When the etch step (*Ge)2(*GeBr)GeBr + Cl(g) → (*Ge)2GeBrCl + *GeBr• (Cl• breaking the Ge-Ge dimer bond) on mono-Br-terminated Ge(100)-(2×1) (one Br bonded to each dimer atom) (lateral cell area of 1.28 nm²) is calculated with rev-vdW-DF2//r2SCAN+rVV10 (remark: r2SCAN+rVV10 missed its lab check on barriers; a barrierless path may exist; semilocal DFT tends to lower or remove radicals' barriers), the reverse barrier is -0.02 eV.

We ran HSE06-D3(BJ)//r2SCAN+rVV10 with a CCSD(T) cluster correction on the etch step (*NH)SiF(CH3)2 + HCl(g) → *NH2 + SiClF(CH3)2(g) (HCl breaking the last Si-N back bond) on single-silanol-terminated (101) surface of α-cristobalite SiO2 with a hydroxyl density of 4.9 nm⁻² (periodic slab with a lateral area of 1.63 nm²) (remark: r2SCAN+rVV10 missed its lab check on barriers; a higher saddle may lie on the way; the saddle covers only a later part of the step; the saddle covers only part of the step) and found that its reverse barrier (from the adsorbed products) is 0.71 eV.

When the reaction AlCl3(g) → AlCl2* + Cl* (dissociative adsorption) at two bonded surface atoms (bare Si and bare Si) on Si(110) with H termination away from the reaction site (1.25 nm² slab cell) is calculated with rev-vdW-DF2//r2SCAN+rVV10 (remark: r2SCAN+rVV10 missed its lab check on barriers; a higher saddle may lie on the way; the saddle covers only a later part of the step; the saddle covers only part of the step), the reverse barrier is 0.02 eV.

We ran HSE06-D3(BJ)//r2SCAN+rVV10 on the etch step (*Si)SiCl3 + *Ge-Cl → *Si-*Ge + SiCl4(g), where the two that stay were already bonded before the step (SiCl4 leaving, with a neighbour's Cl; once the site has reacted with 2 HCl) on (100) surface of Si0.5Ge0.5 in the 2×1 reconstruction with one Cl at each end of every dimer (Si–Cl = 2.04/2.04/2.04 Å and Si–Si = 2.38 Å at the reacting Si before scission of its 2.38 Å bond, 1.22 nm² supercell) (remark: r2SCAN+rVV10 missed its lab check on barriers; includes the strain of a crowded layer; may include the relief of strain in an etched pit; one random arrangement of the alloy) and found that its reverse barrier (from the adsorbed products) is 0.78 eV.